Simulation summary

According to PBEsol+DMFT, Fe substituting for Ir in Ir2NiGa in Fm-3m (1 in 16) has a maximum dynamically screened moment of a d shell in the paramagnetic state of 2.361 Bohr magnetons and an instantaneous d-shell moment (maximum over sites) of 2.637 Bohr magnetons.
According to PBEsol+DMFT, FePt2(001) surface in I4_1/amd (17.2 Å thick film) has a maximum dynamically screened moment of a d shell in the paramagnetic state of 3.021 Bohr magnetons and an instantaneous d-shell moment (maximum over sites) of 3.133 Bohr magnetons.